LaZnHfAs3 (space group P21/m), neutral Zn-on-As antisite (next to 1 Hf, 2 La and 3 Zn), 24-atom cell by optB88-vdW -> near-Fermi-level density of states (DOS, window half-width ≈ 0.4 eV) 0.257 states/eV per atom
barium zirconium oxide (space group I4/mcm, tetragonal), Br_O (6-fold site), 1 in 24 by DFT-LDA (remark: doubtful: it includes the strain energy of another functional's geometry) -> substitution energy 5.65 eV
Sn2Si4C3Ge3 (space group Pm), neutral Ge vacancy (site 2 of 3), 24-atom cell, from the pure elements by DFT-LDA (remark: doubtful: it includes the strain energy of another functional's geometry) -> defect formation enthalpy ΔHf 0.67 eV
PdPt3Cu2Al2 (space group Fmm2) by DFT (PBEsol) -> formation enthalpy -0.68 eV/atom
SrNiSi (space group P4/nmm, tetragonal) by HSE06 hybrid DFT -> near-Fermi-level density of states (DOS, window half-width ≈ 0.4 eV) 0.512 states/eV per atom
MgZnAl (space group P31m) by r2SCAN meta-GGA -> near-Fermi-level density of states (DOS, window half-width ≈ 0.4 eV) 0.310 states/eV per atom
KNiRhCl6 (space group P312, trigonal), neutral Ni_i, 27-atom cell by DFT (PBEsol) -> largest displacement magnitude among host-lattice atoms 0.631 Å
Cs6GaBAs4 (space group C2, monoclinic) by HSE06 hybrid DFT -> theoretical bandgap 1.96 eV